Computed values

According to hybrid DFT (HSE06), Hf<sub>0.5</sub>Zr<sub>0.5</sub>O<sub>2</sub>:Ga,F (P21/c monoclinic) with 3.12% cation-site Ga and 1.56% anion-site F (relaxed lattice parameters and positions (zero stress), one Zr<sub>16</sub>Hf<sub>15</sub>GaO<sub>63</sub>F SQS, no configurational averaging) (remark: not checked against measurements) has a ⟨ε<sub>∞</sub>⟩ of 4.35.
According to r2SCAN+rVV10, polar orthorhombic (Pca21) Hf0.75Zr0.25O2 with Mg on 3.12% of the cation sites and compensating vacancies on 1.56% of the O sites (stress-free, one quasi-random Hf23Zr8MgO63 cell) (remark: not checked against measurements) has a ⟨ε<sub>∞</sub>⟩ of 4.74.
According to r2SCAN+rVV10, C-doped Pca2₁ Hf<sub>0.5</sub>Zr<sub>0.5</sub>O<sub>2</sub> with C substituting on 3.12% of the anion sublattice and compensating O vacancies on 3.12% of O sites (relaxed lattice parameters and positions (zero stress), one Hf<sub>16</sub>Zr<sub>16</sub>C<sub>2</sub>O<sub>60</sub> SQS, no configurational averaging) (remark: not checked against measurements) has a ⟨ε<sub>∞</sub>⟩ of 5.15.
At the DFT (PBEsol) level, tetragonal P42/nmc Hf<sub>0.25</sub>Zr<sub>0.75</sub>O<sub>2</sub> with Ba substituting 3.12% of the cation sites and charge-compensating vacancies on 1.56% of the O sites (relaxed lattice parameters and positions (zero stress), one Zr<sub>24</sub>Hf<sub>7</sub>BaO<sub>63</sub> SQS, no configurational averaging) (remark: not checked against measurements; the tetragonal cell is distorted, and is tetragonal only on average) shows a ⟨ε<sub>∞</sub>⟩ of 5.44.
At the r2SCAN+rVV10 level, Al-doped m-Hf<sub>0.25</sub>Zr<sub>0.75</sub>O<sub>2</sub> (P21/c), 12.5 cat% Al, with 3.12% compensating O vacancies (relaxed lattice parameters and positions (zero stress), one Zr<sub>21</sub>Hf<sub>7</sub>Al<sub>4</sub>O<sub>62</sub> SQS, no configurational averaging) (remark: not checked against measurements) shows a ⟨ε<sub>∞</sub>⟩ of 4.64.
At the DFT (r2SCAN) level, polar o-HfO<sub>2</sub> co-doped on the cation sublattice with Mg (6.25%) and Nb (12.5%) (relaxed lattice parameters and positions (zero stress), one Hf<sub>26</sub>Nb<sub>4</sub>Mg<sub>2</sub>O<sub>64</sub> SQS, no configurational averaging) (remark: not checked against measurements) shows a ⟨ε<sub>∞</sub>⟩ of 4.86.
At the hybrid DFT (HSE06) level, monoclinic P21/c Hf<sub>0.75</sub>Zr<sub>0.25</sub>O<sub>2</sub> doped with 3.12% Si on the cation sites (relaxed lattice parameters and positions (zero stress), one Hf<sub>23</sub>Zr<sub>8</sub>SiO<sub>64</sub> SQS, no configurational averaging) (remark: not checked against measurements) shows a ⟨ε<sub>∞</sub>⟩ of 4.30.
According to DFT (r2SCAN), tetragonal ZrO<sub>2</sub> (P42/nmc) with cation sites 3.12% occupied by Mg and O sites 1.56% vacant for compensation and 3.12% vacant uncompensated (relaxed lattice parameters and positions (zero stress), one Zr<sub>31</sub>MgO<sub>61</sub> SQS, no configurational averaging) (remark: not checked against measurements) has a ⟨ε<sub>∞</sub>⟩ of 5.47.
According to DFT (r2SCAN), tetragonal HfO<sub>2</sub>:Sr,Ta (P42/nmc, 3.12% Sr and 6.25% Ta relative to all cations) (relaxed lattice parameters and positions (zero stress), one Hf<sub>29</sub>Ta<sub>2</sub>SrO<sub>64</sub> SQS, no configurational averaging) (remark: not checked against measurements; the tetragonal cell is distorted, and is tetragonal only on average) has a ⟨ε<sub>∞</sub>⟩ of 4.77.
At the DFT (r2SCAN) level, monoclinic P21/c ZrO<sub>2</sub> with 3.12% anion-site C doping and 3.12% of O sites vacant for charge compensation (supercell of Zr<sub>32</sub>C<sub>2</sub>O<sub>60</sub>, σ<sub>ij</sub> = 0 for all components) (remark: not checked against measurements) shows a ⟨ε<sub>∞</sub>⟩ of 5.09.
At the DFT (r2SCAN) level, polar orthorhombic (Pca21) Hf0.75Zr0.25O2 with Ti on 6.25% of the cation sites (stress-free, one quasi-random Hf23Zr7Ti2O64 cell) (remark: not checked against measurements) shows a ⟨ε<sub>∞</sub>⟩ of 4.91.
According to r2SCAN+rVV10, polar o-HfO<sub>2</sub> co-doped on the cation sublattice with La (6.25%) and P (6.25%) (relaxed lattice parameters and positions (zero stress), one Hf<sub>28</sub>La<sub>2</sub>P<sub>2</sub>O<sub>64</sub> SQS, no configurational averaging) (remark: not checked against measurements; the polar phase is strongly distorted) has a ⟨ε<sub>∞</sub>⟩ of 4.55.
At the DFT (LDA) level, polar o-HfO<sub>2</sub> co-doped on the cation sublattice with Sc (3.12%) and P (3.12%) (relaxed lattice parameters and positions (zero stress), one Hf<sub>30</sub>ScPO<sub>64</sub> SQS, no configurational averaging) (remark: not checked against measurements) shows a ⟨ε<sub>∞</sub>⟩ of 5.09.
According to DFT (LDA), baddeleyite-type HfO<sub>2</sub> (P21/c) containing compensating V_O on 1.56% of the O sublattice and 6.25% La (cation basis) that fills in turn neighboring cation planes whose normal is the polar phase's b axis (supercell of Hf<sub>30</sub>La<sub>2</sub>O<sub>63</sub>, σ<sub>ij</sub> = 0 for all components) (remark: not checked against measurements) has a ⟨ε<sub>∞</sub>⟩ of 4.99.
At the hybrid DFT (HSE06) level, Y,F-codoped polar orthorhombic Hf<sub>0.5</sub>Zr<sub>0.5</sub>O<sub>2</sub> (Pca2₁) with Y on 12.5% of cation sites and F on 6.25% of anion sites (relaxed lattice parameters and positions (zero stress), one Hf<sub>14</sub>Zr<sub>14</sub>Y<sub>4</sub>O<sub>60</sub>F<sub>4</sub> SQS, no configurational averaging) (remark: not checked against measurements) shows a ⟨ε<sub>∞</sub>⟩ of 4.33.
At the hybrid DFT (HSE06) level, monoclinic (P21/c) ZrO2 with La on 6.25% of the cation sites and Cl on 3.12% of the anion sites (stress-free, one quasi-random Zr30La2O62Cl2 cell) (remark: not checked against measurements) shows a ⟨ε<sub>∞</sub>⟩ of 4.56.
According to DFT (PBEsol), polar o-HfO<sub>2</sub> co-doped on the cation sublattice with Ba (3.12%) and Ta (6.25%) (relaxed lattice parameters and positions (zero stress), one Hf<sub>29</sub>Ta<sub>2</sub>BaO<sub>64</sub> SQS, no configurational averaging) (remark: not checked against measurements) has a ⟨ε<sub>∞</sub>⟩ of 5.21.
According to DFT (PBEsol), HfO<sub>2</sub>:Al,Mo (12.5 and 6.25 cat%, respectively) in the monoclinic P21/c phase (relaxed lattice parameters and positions (zero stress), one Hf<sub>26</sub>Al<sub>4</sub>Mo<sub>2</sub>O<sub>64</sub> SQS, no configurational averaging) (remark: not checked against measurements) has a ⟨ε<sub>∞</sub>⟩ of 5.07.
According to r2SCAN+rVV10, polar orthorhombic (Pca21) ZrO2 with Ce on 12.5% of the cation sites, with the dopants filling adjacent cation planes in turn, normal to the polar phase's a axis (stress-free, Zr28Ce4O64 cell) (remark: not checked against measurements) has a ⟨ε<sub>∞</sub>⟩ of 5.31.
According to DFT (r2SCAN), HfO<sub>2</sub> in the polar orthorhombic Pca2_1 structure with S substituted on 3.12% of the anion sites (supercell of Hf<sub>32</sub>O<sub>62</sub>S<sub>2</sub>, σ<sub>ij</sub> = 0 for all components) (remark: not checked against measurements) has a ⟨ε<sub>∞</sub>⟩ of 4.91.
According to hybrid DFT (HSE06), t-phase Hf<sub>0.5</sub>Zr<sub>0.5</sub>O<sub>2</sub> (P42/nmc) doped with 6.25% Al (cation-site basis) and 3.12% Cl (anion-site basis) (relaxed lattice parameters and positions (zero stress), one Hf<sub>15</sub>Zr<sub>15</sub>Al<sub>2</sub>O<sub>62</sub>Cl<sub>2</sub> SQS, no configurational averaging) (remark: not checked against measurements; the tetragonal cell is distorted, and is tetragonal only on average; the cell is held, and may deform if free) has a ⟨ε<sub>∞</sub>⟩ of 4.49.
At the DFT (r2SCAN) level, the P42/nmc tetragonal polymorph of Hf<sub>0.5</sub>Zr<sub>0.5</sub>O<sub>2</sub> with 3.12% of the anion sites substituted by N and 3.12% by F (relaxed lattice parameters and positions (zero stress), one Hf<sub>16</sub>Zr<sub>16</sub>O<sub>60</sub>N<sub>2</sub>F<sub>2</sub> SQS, no configurational averaging) (remark: not checked against measurements; the tetragonal cell is distorted, and is tetragonal only on average) shows a ⟨ε<sub>∞</sub>⟩ of 4.89.
According to DFT (PBEsol), tetragonal (P42/nmc) HfO<sub>2</sub> with La on 12.5% of the cation sites and compensating vacancies on 3.12% of the O sites, the dopants filling adjacent cation planes in turn normal to the polar phase's a axis (supercell of Hf<sub>28</sub>La<sub>4</sub>O<sub>62</sub>, σ<sub>ij</sub> = 0 for all components) (remark: not checked against measurements; the tetragonal cell is distorted, and is tetragonal only on average) has a ⟨ε<sub>∞</sub>⟩ of 5.10.
According to DFT (PBEsol), La-doped m-Hf<sub>0.25</sub>Zr<sub>0.75</sub>O<sub>2</sub> (P21/c), 6.25 cat% La, with 1.56% compensating O vacancies (relaxed lattice parameters and positions (zero stress), one Zr<sub>23</sub>Hf<sub>7</sub>La<sub>2</sub>O<sub>63</sub> SQS, no configurational averaging) (remark: not checked against measurements) has a ⟨ε<sub>∞</sub>⟩ of 5.20.